{"formula": "amorphous In-Ga-Zn-O (In:Ga:Zn = 1:3:6)", "case": "7 In atoms, defect-free, quenched sample 5", "xc": "r2SCAN", "remark": "not checked against measurements; a learned potential made the glass", "mean initial-state 1s binding energy of the 3 In atoms bound to 5 O minus that of all In atoms [eV]": -0.09, "mean initial-state 1s binding energy of the 4 In atoms bound to 6 O minus that of all In atoms [eV]": 0.07}
{"formula": "cubic Y₂O₃", "case": "titanium diffusing interstitially, path: the lowest for long-range travel, charge +4", "xc": "PBEsol", "remark": "depends on the cell's size; not checked against measurements", "ΔP_min, lowest principal value of the transition-state elastic dipole tensor less the orientational average of the ground-state one (P > 0 for expansion) [eV]": -13.8, "second-largest eigenvalue of the migration dipole tensor P_sad − ⟨P_gs⟩, ground state averaged over its orientations, positive sign for dilation [eV]": -0.5, "maximum eigenvalue of the elastic dipole difference P_saddle − ⟨P_gs⟩, with ⟨ ⟩ the average over orientations (positive = expansive) [eV]": 12.6}
{"formula": "NbSi₂ (niobium silicide)", "sg": "P6₂22", "case": "C40 structure", "xc": "PBEsol", "a-axis lattice constant [Å]": 4.770, "unit cell dimension c [Å]": 6.575, "measured": "a = 4.797 Å (hexagonal)"}
{"formula": "tetragonal GeO₂", "case": "point defect Cu(Ge), charge -2, spin 1/2, about C2h symmetry, nucleus: O with 3 Ge at 1.87 to 1.90 Å, 4.44 Å from the atom with the most spin, mean of 4 alike", "xc": "DD-PBE0 on HSE06 geometries", "Fermi contact hyperfine coupling a_iso of ¹⁷O [MHz]": -1.38, "¹⁷O anisotropic hfi parameter (A∥ − a)/2 [MHz]": -0.51, "¹⁷O quadrupole coupling constant [MHz]": 8.18, "net unpaired spin inside the atomic Voronoi polyhedron [electrons]": 0.002}
{"formula": "ordered ZnSe₀.₂₅S₀.₇₅", "sg": "P4̄3m", "case": "point defect Coᵢ, an ordered alloy", "xc": "HSE06", "remark": "a lower state may be missing; a further charge may be stable; this method missed its lab check", "highest stable charge q [e]": 2, "minimum stable charge state [e]": 0.00}
{"formula": "bare HfO₂(1̄11) in the monoclinic phase", "case": "reaction InMe2* → InMe* + Me* (further dissociation; following InMe3 → InMe2* + Me*; the grafted In is bonded to two O of the surface), 1.31 nm² cell", "xc": "transition-state theory on RPBE//r²SCAN+rVV10", "remark": "not checked against measurements", "lg(k/s⁻¹) for passage through the transition state at 100 °C": -6.4, "lg(k/s⁻¹) for passage through the transition state at 200 °C": -2.6, "lg(k/s⁻¹) for passage through the transition state at 300 °C": -0.1, "lg(k/s⁻¹) for passage through the transition state at 400 °C": 1.7}
{"formula": "NiF₂ (bulk)", "sg": "P42/mnm", "case": "etch reaction NiF2(s) + 2 PMe3(g) → NiF2(PMe3)2(g)", "xc": "r²SCAN+rVV10", "overall reaction energy, normalised to the number of atoms removed [eV]": 0.35}
{"formula": "bare RuAl(110) surface", "case": "ordered monolayer of the alkyne C6H10 (R-C≡CH → RCC* + ½ H2, R = butyl)", "xc": "rev-vdW-DF2", "remark": "not checked against measurements; r2SCAN+rVV10's magnetism here may be an artefact; a small difference, which magnifies errors", "reaction energy ΔE_r per molecule inserted into the monolayer (from 3.19 to 3.99 molecules/nm², negative if downhill) [eV]": -3.0, "reaction energy ΔE_r per molecule inserted into the monolayer (from 3.99 to 5.32 molecules/nm², negative if downhill) [eV]": -1.8}
{"formula": "amorphous Ta₂O₅ with 4.7 OH groups/nm²", "case": "surface O atom (bonded to Ta, and to Zr of the adsorbate; 0.4 Å below the adsorbate-free surface's top heavy atom) beside the adsorbed product of the step O-H* + ZrCp(NMe2)3 → O-Zr(C5H5)(NMe2)2* + HNMe2, coverage 0.79 per nm²", "xc": "r²SCAN ΔSCF on r²SCAN+rVV10 geometries", "remark": "its lab check passed, but had no case like this; one small patch, and a learned potential made the glass; the surface is metastable, as it has a lower form; the product may have lower forms", "O 1s binding energy (referenced to the vacuum level of the adsorbate-free surface, calibrated to one measured line) [eV]": 535.53, "E_B(O 1s) − E_B(substrate O 1s) [eV]": 0.30, "initial-state contribution to the O 1s core-level shift relative to the substrate peak [eV]": 0.24, "final-state (screening) contribution to the O 1s binding energy shift from the substrate line [eV]": 0.06}
{"formula": "lone lead adatom on otherwise adsorbate-free β-Mo₂N(001)", "xc": "rev-vdW-DF2", "distance to the closest Mo atom at the energetically most favorable site [Å]": 2.94, "height h at the preferred adsorption site, above the top atom of the clean surface [Å]": 1.78, "Bader charge at the lowest-energy site [e]": -0.10, "unsigned Hirshfeld spin moment of the adatom in its ground-state adsorption site [μ_B]": 0.00}
{"formula": "amorphous ternary oxide containing indium and gallium in a mole ratio of 1 to 5", "case": "O atom (bonded to 2 In and 1 Ga at 1.82 to 2.20 Å), defect-free, quenched sample 7", "xc": "LAK on r²SCAN geometries", "remark": "such values missed their lab check; a learned potential made the glass", "¹⁷O quadrupole coupling constant (C_Q) [MHz]": -3.22}
{"formula": "the gas-phase protolysis RhH2F4 + H2 → RhH3F3 + HF", "xc": "PW6B95-D3(BJ)//ωB97X-D3(BJ)", "remark": "the same calculation in ωB97M-V missed its lab check on transition metals' reaction enthalpies; a species has a lower, rearranged form; a species is a high-lying quartet, not what would really form", "enthalpy change of the reaction at 298 K [kJ mol⁻¹]": -137.2}
{"formula": "Os", "sg": "P6₃/mmc", "case": "free-standing (0001) slab, 1.08 nm thick,, 5 atomic layers, with 7.7 Cl atoms/nm² adsorbed in an ordered layer on the top face, 300 K, current along [1-100]", "xc": "RPBE on rescaled r²SCAN geometries", "remark": "not checked against measurements; the adsorbed atoms are so close that they probably repel and overlap", "ballistic conductance per unit width [G₀/nm]": 17.0, "specific ballistic conductance G_b/A [×10¹⁵ S/m²]": 1.21, "conductance per unit cross section relative to bulk in the ballistic limit": 1.08, "CRTA conductivity divided by the bulk value at identical τ": 0.755, "ballistic conductance relative to the clean film along the same crystal direction": 0.784}
{"formula": "Be/Ge co-doped zinc-blende GaN (16.7% Be and 16.7% Ge, as fractions of cation sites)", "case": "stress-free, one quasi-random Ga32Be8Ge8N48 cell", "xc": "HSE06 on r²SCAN+rVV10 geometries", "remark": "not checked against measurements", "highest occupied level relative to that of the wurtzite phase, aligned at the anions [eV]": -0.34, "shift of the conduction band minimum from its wurtzite-phase value, referenced to the anions [eV]": -0.05}
{"formula": "adsorbed Pt monomer on Ir(111) stretched biaxially by 1.5%", "xc": "PBEsol", "remark": "not checked against measurements", "surface migration energy by the hopping mechanism, easiest direction [eV]": 0.254}
{"formula": "hydroxylated α-Al2O3(0001), with 5.1 terminal OH and 5.1 bridging OH per nm²", "case": "adsorbed product of the step O-H* + SiMe3(NMe2) → O-SiMe3* + HNMe2, coverage 0.73 per nm²", "xc": "r²SCAN on r²SCAN+rVV10 geometries", "remark": "the product may have lower forms", "adsorbate-induced vacuum level shift relative to the adsorbate-free surface [eV]": -0.12}
{"formula": "β-ZrF₄(100) + 1 ZrF₄ unit", "case": "ligand transfer F* + AlCl(CH3)2 → Cl* + AlF(CH3)2, which hands Cl to the added Zr atom (originally bonded to 6 F; already with 2 Cl in place of as many F), 1.54 nm² cell", "xc": "rev-vdW-DF2//r²SCAN+rVV10", "remark": "not checked against measurements", "initial-state adsorption energy E_ads (negative values indicate binding) [eV]": -1.42, "energy of the separated products relative to the separated reactants [eV]": 0.12, "energy of the adsorbed products relative to the separated reactants, before desorption [eV]": -0.80, "energy change on desorption of the gaseous product [eV]": 0.92, "reaction energy ΔE = E(separated products) − E(separated reactants), lowest-energy surface structure found [eV]": 0.01}
{"formula": "a-Si₃N₄ with NH₂ and NH (reconstructed) + 0.9 HF nm⁻²", "case": "recoil ejection of SiF from the surface, kick along the outward normal to the group SiF as a whole, which has 3 Si-N bonds to the surface and whose Si lies 2.60 Å below the highest atom, 1.16 nm² cell at 0 K, one trajectory after a recoil of 17.08 eV, the departing fragment being the kicked atoms with any ligands that hung on them, less any that have broken away", "xc": "r²SCAN molecular dynamics", "remark": "a learned potential made the glass", "kinetic energy of the departing fragment along the surface normal at t = 88.47 fs [eV]": 1.54, "kinetic energy of the departing fragment along the surface normal at t = 113.37 fs [eV]": 0.58, "kinetic energy of the departing fragment along the surface normal at t = 144.12 fs [eV]": 0.27, "kinetic energy of the departing fragment along the surface normal at t = 182.4 fs [eV]": 0.60}
{"formula": "α-cristobalite SiO2(101) with 4.9 single silanols per nm²", "case": "reaction O-Cu(acac)* + H2 → O-CuH* + Hacac (co-reactant's ligand exchange; following O-H* + Cu(acac)2 → O-Cu(acac)* + Hacac; the grafted Cu is bonded to one O of the surface), 1.63 nm² cell", "xc": "transition-state theory on ωB97M-V//r²SCAN+rVV10 with a CCSD(T) cluster correction", "remark": "r2SCAN+rVV10 missed its lab check on barriers; the products lie above the transition state", "log₁₀ of the rate of crossing the barrier from the gas, per free site, in s⁻¹, at p = 1 Torr and T = 100 °C": -13.5, "log₁₀ of the rate of crossing the barrier from the gas, per free site, in s⁻¹, at p = 1 Torr and T = 200 °C": -9.9, "log₁₀ of the rate of crossing the barrier from the gas, per free site, in s⁻¹, at p = 1 Torr and T = 300 °C": -7.6, "log₁₀ of the rate of crossing the barrier from the gas, per free site, in s⁻¹, at p = 1 Torr and T = 400 °C": -6.0}
{"formula": "the gas-phase protolysis MoCp2Cl2 + HCOOH → Mo(HCOO)Cp2Cl + HCl", "xc": "transition-state theory with Eckart tunneling on r²SCAN-D4//ωB97X-D3(BJ)", "remark": "the same calculation in ωB97M-V missed its lab check on rates; spin-contaminated", "common logarithm of the high-pressure limiting rate coefficient in cm³ molecule⁻¹ s⁻¹ at 100 °C": -24.8, "common logarithm of the high-pressure limiting rate coefficient in cm³ molecule⁻¹ s⁻¹ at 200 °C": -22.8, "common logarithm of the high-pressure limiting rate coefficient in cm³ molecule⁻¹ s⁻¹ at 300 °C": -21.4, "common logarithm of the high-pressure limiting rate coefficient in cm³ molecule⁻¹ s⁻¹ at 400 °C": -20.4}
{"formula": "a-InGaZnO₄ model prepared by cooling at 3 K/ps", "case": "O atom (bonded to 1 In, 1 Ga and 1 Zn; 3.67 Å from the defect) at an O vacancy with one H 2.3 Å away (charge -1; as H on metal; the missing O was bonded to 2 In and 1 Ga; the metals nearest to the vacant site are Ga at 1.4 Å, In at 1.8 Å, In at 2.2 Å, Ga at 3.3 Å and Zn at 3.5 Å)", "xc": "LAK on r²SCAN geometries", "remark": "such values missed their lab check; a learned potential made the glass; metals trap two of the electrons, and in HSE06 such forms are almost never as stable as charge +1", "¹⁷O quadrupole coupling constant (C_Q) [MHz]": 5.35}
{"formula": "amorphous GeSe", "case": "reaction Ge-Ge + HF → Ge-F + H-Ge of one molecule with one Ge-Ge bond, at one 2.62 Å bond picked for a low transition state, with the attacked Ge bonded to 2 Se and 2 Ge, and the leaving Ge to 1 Se and 2 Ge at angles of 81° and 101° to the bond", "xc": "PBE0-D3(BJ) on r²SCAN+rVV10 geometries", "remark": "a learned potential made the glass", "computed Γ-point band gap of the cell before the molecule is introduced [eV]": 1.92, "computed Γ-point electronic gap of the cell in the initial state (molecule in place, not yet reacted) [eV]": 1.87, "computed HOMO–LUMO gap of the transition-state cell at Γ [eV]": 1.81, "computed Γ-point band gap of the product supercell [eV]": 1.54}
{"formula": "bare Ge(100) surface with buckled (asymmetric) dimers ordered p(2×2)", "case": "reaction Ti(NMe2)3* → Ti(NMe2)2* + NMe2* (further dissociation; following Ti(NMe2)4 → Ti(NMe2)3* + NMe2*; the grafted Ti is bonded to one Ge of the surface), 1.28 nm² cell", "xc": "HSE06-D3(BJ)//r²SCAN+rVV10", "remark": "not checked against measurements; the reference surface isn't in its lowest form", "ΔE_rxn [eV]": 3.12, "reaction energy to the product, at the best site found [eV]": 1.33}
{"formula": "Si(100)-(2×1), with one F on each dimer atom", "case": "one impact of a neutral 50 eV Ar atom, incident at 75° from the normal, on a line that passes 1.24 Å from F 1.5 Å above the top and 0.74 Å from F 1.5 Å above the top, slab at 0 K, at the moment of the greatest force on the projectile", "xc": "r²SCAN molecular dynamics", "remark": "one trajectory, not a mean", "F_net on the projectile [eV/Å]": 20.1, "d(projectile–nearest F) [Å]": 1.67, "projectile depth d below the host's uppermost atom (d < 0 above it) [Å]": -3.04, "projectile's kinetic energy [eV]": 42.40}